Computed values

formula; space group; system; method; lowest optical phonon at the zone centre (negative if imaginary) [cm⁻¹]
TeS; P1; -; PBEsol; 42.97
monoclinic In3Ga3Sb2P4; #8; (001) biaxial strain, ε = -0.8%; CHGNet 0.3.0+D3(BJ) (machine-learned potential); 20.88